Computed values

bare Cu(111), tetrakis(dimethylamido)hafnium adsorbed on a full inhibitor layer of butanoic acid (bound by nPrCOOH → C4H7O2* + ½ H2; 6.1 per nm²), less one molecule per cell,, 1.48 nm² cell | rev-vdW-DF2//r2SCAN+rVV10 (remark: not checked against measurements) | molecular adsorption energy, E(surface + molecule) − E(surface) − E(molecule): -0.51 eV
bare Co(0001), dicarbonyl(cyclopentadienyl)cobalt adsorbed on a full inhibitor layer of acetylacetone (enol) (bound by Hacac → C5H7O2* + ½ H2; 2.7 per nm²), less one molecule per cell,, 1.47 nm² cell, gas at 10 Pa | transition-state theory on rev-vdW-DF2//r2SCAN+rVV10 (remark: not checked against measurements; with estimated vibrations) | log10 of the equilibrium fractional coverage by the intact molecule at 250 °C, ignoring reactions: 0.0
a-HfO2 (6.7 OH/nm²), reaction GaCl3 → GaCl2* + Cl*, supercell area of 1.19 nm² | rev-vdW-DF2//r2SCAN+rVV10 (remark: not checked against measurements; one patch of a glass that a learned potential made; other bonds change too) | reaction energy to the adsorbed products, relative to the separated reactants: -1.69 eV
Si0.5Ge0.5(100)-(2×1):H (1 H per dimer atom), reaction Si3H8 → SiH(SiH3)2* + H* (opening one of the surface's Si-Ge bonds), supercell area of 1.22 nm² | r2SCAN+rVV10 (remark: one random arrangement of the alloy) | d_TS(Si–Ge) of the bond formed in the reaction: 3.58 angstrom | d_TS(H–Si) of the bond formed in the reaction: 1.70 angstrom | d_TS(Si–H) of the bond cleaved in the reaction: 1.56 angstrom | d_TS(Ge–Si) of the bond cleaved in the reaction: 3.36 angstrom | TS imaginary frequency (lower bound): 108 cm^-1
clean Ru(0001), tricarbonyl(trimethylenemethane)ruthenium adsorbed on a full inhibitor layer of 1,2-ethanedithiol (bound by ethanedithiol → C2H5S2* + ½ H2; 3.2 per nm²), surface cell area 1.57 nm², p = 10 Pa | transition-state theory on optB88-vdW//r2SCAN+rVV10 (remark: not checked against measurements; with estimated vibrations) | log10 of the equilibrium fractional coverage by the intact molecule at 250 °C, ignoring reactions: -9.5
hexagonal La2O3(0001) surface with a hydroxyl density of 10.0 OH/nm², reaction [C4H9S]* + Ru(tmm)(CO)3 → [C4H9S]Ru(tmm)(CO)2* + CO (Ru(tmm)(CO)3 = tricarbonyl(trimethylenemethane)ruthenium) at a full inhibitor layer of butanethiol (bound by BuSH + OH* → C4H9S* + H2O; 5.8 per nm²), less one molecule per cell,, supercell area of 1.20 nm² | ωB97M-V//r2SCAN+rVV10 (remark: not checked against measurements; a higher saddle may lie on the way; a spectator ligand has slipped on or left its metal; an unconfirmed saddle; other bonds change too; the slab has a lower form; the surface has many forms, and lower ones may exist) | transition-state level, with the zero of energy at the separated reactants: 2.62 eV | ΔE‡ (from the adsorbed state): 3.31 eV
a-SiO2 (4.1 OH/nm²), reaction O-H* + Ir(MeCp)(chd) → O-Ir(MeCp)(chd·H)* (Ir(MeCp)(chd) = (1,3-cyclohexadiene)(methylcyclopentadienyl)iridium), surface cell area 1.45 nm², p = 10 Pa | transition-state theory on rev-vdW-DF2//r2SCAN+rVV10 (remark: this method missed its lab check on sticking probabilities; one patch of a glass that a learned potential made; the product can fall back, so it assumes a further step that takes 1 s; the saddle may be that of another motion; the slab has a lower form; with estimated vibrations) | log10 of the net rate per site in s⁻¹ at 150 °C, ignoring competing reactions: -5.3 | log10 of the net rate per site in s⁻¹ at 250 °C, ignoring competing reactions: -7.2 | log10 of the net rate per site in s⁻¹ at 350 °C, ignoring competing reactions: -8.5 | log10 of the net rate per site in s⁻¹ at 450 °C, ignoring competing reactions: -9.4
clean Mo(110), (cyclopentadienyl)indium adsorbed on a full inhibitor layer of butanethiol (bound by BuSH → C4H9S* + ½ H2; 5.9 per nm²), less one molecule per cell,, surface cell area 1.54 nm², p = 10 Pa | transition-state theory on optB88-vdW//r2SCAN+rVV10 (remark: not checked against measurements; with estimated vibrations) | log10 of the equilibrium fractional coverage by the intact molecule at 250 °C, ignoring reactions: -8.5
clean W(110), trichloro(cyclopentadienyl)hafnium adsorbed on a full inhibitor layer of aniline (bound by aniline → C6H6N* + ½ H2; 2.7 per nm²), supercell area of 1.48 nm² | r2SCAN+rVV10 | nearest-neighbour distance from the molecule's H to inhibitor C: 2.40 angstrom | vertical position of the precursor's Hf atom relative to the topmost non-hydrogen atom of the unperturbed layer, positive above: 1.3 angstrom | net molecular charge in the adsorbed state (Bader partitioning): -0.01 e
bare TiN(100) surface, dicarbonyl(cyclopentadienyl)(ethyl)ruthenium adsorbed, surface cell area 1.16 nm², p = 10 Pa | transition-state theory on optB88-vdW//r2SCAN+rVV10 (remark: not checked against measurements) | log10 of the equilibrium fractional coverage by the intact molecule at 250 °C, ignoring reactions: -1.0
amorphous-like RuO2 layer on Ru(0001) with 3.8 surface OH per nm² (modelling Ru's native oxide), reaction [C5H7O2]* + Ru(tmm)(CO)3 → [C5H7O2]Ru(tmm)(CO)2* + CO (Ru(tmm)(CO)3 = tricarbonyl(trimethylenemethane)ruthenium) at a full inhibitor layer of acetylacetone (enol) (bound by Hacac + OH* → C5H7O2* + H2O; 2.5 per nm²), less one molecule per cell,, supercell area of 1.57 nm² | rev-vdW-DF2//r2SCAN+rVV10 (remark: not checked against measurements; a structure isn't fully relaxed; from a constrained structure, not a true saddle; its electronic state is in doubt; one patch of a glass that a learned potential made; the true top may be higher) | transition-state level, with the zero of energy at the separated reactants: 1.96 eV
NH2/H-terminated Si(100)-(2×1) (one of each per dimer, all NH2 on the same side of the dimer row), reaction N-H* + HfCl4 → N-HfCl3* + HCl at a full inhibitor layer of butanethiol (bound by BuSH + NH2* → C4H9S* + NH3; 3.4 per nm²), less one molecule per cell,, supercell area of 1.18 nm² | rev-vdW-DF2//r2SCAN+rVV10 (remark: not checked against measurements; from a constrained structure, not a true saddle) | transition-state level, with the zero of energy at the separated reactants: 0.20 eV | ΔE‡ (from the adsorbed state): 1.53 eV | shift of the transition-state energy by the inhibitor, inhibited less uninhibited surface, each at its best site: 0.47 eV
a-Al2O3 (7.2 OH/nm²), reaction SiH3Cl → SiH3* + Cl* (with one of the surface's OH pulled off it and onto the Si in the product's settled form, so that the unit has no bond to the surface), surface cell area 1.11 nm², p = 10 Pa | transition-state theory on ωB97M-V//r2SCAN+rVV10 (remark: r2SCAN+rVV10 missed its lab check on sticking probabilities; a lower path may exist; includes a surface proton's move; one patch of a glass that a learned potential made; the slab has a lower form; with estimated vibrations) | decadic logarithm of the rate coefficient in s⁻¹ for reaction out of the adsorbed state at 250 °C: 0.0
Si3N4 (amorphous, 4.3 F and 4.3 NH per nm² of surface), reaction Ru(PhEt)(Et-chd) → Ru(PhEt)* + Et-chd (Ru(PhEt)(Et-chd) = (1-ethyl-1,4-cyclohexadiene)(ethylbenzene)ruthenium), surface cell area 1.16 nm², p = 10 Pa | transition-state theory on HSE06-D3(BJ)//r2SCAN+rVV10 (remark: r2SCAN+rVV10 missed its lab check on sticking probabilities; a higher saddle may lie on the way; a lower path may exist; an approximate top, which may be no true saddle; its edge-sharing tetrahedra may be unusually reactive; one patch of a glass that a learned potential made; the slab has a lower form) | log10(k_rev/s⁻¹) at 250 °C: -0.1 | log10 of the probability of reaction per gas-surface collision at 250 °C: -14.7
wz-CoO(0001) with 5.7 bridging OH nm⁻², as a model of the native oxide on cobalt, reaction O-H* + HfCp2Me2 → O-Hf(C5H5)Me2* + CpH (HfCp2Me2 = bis(cyclopentadienyl)dimethylhafnium), supercell area of 1.40 nm² | r2SCAN+rVV10 | bond distance of the new Hf-O bond in the final state: 2.01 angstrom